At the r²SCAN level, Mo substituting for Ir (site 2 of 2) in TaIr (space group Pmma) (1 in 12) (remark: doubtful: the cell, or its vacuum, may be too small for this result) shows a mean dopant–neighbour distance over the 12 closest atoms of 2.872 angstrom.
At the GGA-PBEsol level, ordered Mg0.5Cd0.25Hg0.25Te0.25Se0.75 (space group P1) shows a bulk modulus of 46 GPa.